Simulation summary

crystal	space group	theory	result	lab value
yttrium oxyfluoride (YOF)	Pbca	r²SCAN shifted to the HSE06 gap	refractive index at long wavelengths 1.77; electronic permittivity 3.14; refractive index at 589 nm 1.79; birefringence at long wavelengths 0.022; birefringence at 589 nm 0.024; Abbe number 58	YOF (orthorhombic): refractive index = 1.76 (at 589 nm)
C18H12O14Y2	P-1	r²SCAN+rVV10	electron mass (at 27° from the normal to the bc plane) 2.5 m_e; electron mass (at 12° from [101]) 3.5 m_e; electron mass (at 17° from the normal to the ac plane) 7.4 m_e	-
CaAu₄Al₄	P4₂/nmc	r2SCAN	plasma frequency 4.70 eV; rms Fermi velocity 7.12 ×10⁵ m/s; resistivity times mean free path 16.7 ×10⁻¹⁶ Ω m²; lowest plasma frequency 3.37 eV; highest plasma frequency 5.24 eV; resistivity times mean free path along best axis 13.6 ×10⁻¹⁶ Ω m²	-
LaZn₃As₃	Ama2	r2SCAN	calculated band gap 0.49 eV	-
Ba3SrGa3	P63/mmc	r2SCAN	volume 34.7 Å³ per atom	-
ordered Cd₀.₅Zn₀.₅Se	P4̄m2	r²SCAN+rVV10	hole mass (in the ab plane) 0.57 m_e; hole mass (along c) 0.73 m_e	-
CaPt4Bi12	Im-3	r²SCAN+rVV10	energy of formation -0.25 eV per atom	-
Na₃Cd₂CoO₆	C2/m	r²SCAN+U	calculated band gap 0.12 eV	-
Y2Sc3Ni2	C2/m	r2SCAN	elastic constant (C46) 0.8 GPa	-
CaY₂Mg₆	P6/mmm	r2SCAN	site moments (Y) 0.13 μB	-
TaNbO2N2	C2/m	r²SCAN shifted to the HSE06 gap	refractive index at 589 nm (nearly perpendicular to the ab plane) 2.59; refractive index at 589 nm (along b) 2.72; refractive index at 589 nm (at 8° from a) 2.91	-
FeCo₂RhN	P4/mmm	r2SCAN	volume 10.9 Å³ per atom	-
CaAg₇F₁₂	Immm	r2SCAN	states at the Fermi level 0.19 per eV per atom	-
ScZnIn	P63/mmc	r2SCAN	plasma frequency 4.04 eV; rms Fermi velocity 4.71 ×10⁵ m/s; resistivity times mean free path 15.5 ×10⁻¹⁶ Ω m²; lowest plasma frequency 3.62 eV; highest plasma frequency 4.78 eV; resistivity times mean free path along best axis 12.1 ×10⁻¹⁶ Ω m²	-
Fr2LiH3	Cmcm	r²SCAN+rVV10	electrons per atom (filled shells, H 1s) 1.6; band centre from the valence band top (filled shells, H 1s) -0.60 eV	-
BaPb₂MnBr₈	P2/m	r²SCAN+U+rVV10	volume 34.9 Å³ per atom	-